Formula & Symmetry & System & Method & ΔE$_{sub}$ [eV] \\
\hline
Ru$_2$Pt & R32, No. 155 & gold-for-ruthenium substitution (next to 6 Pt and 6 Ru), 1 in 16 & r²SCAN & 1.3 \\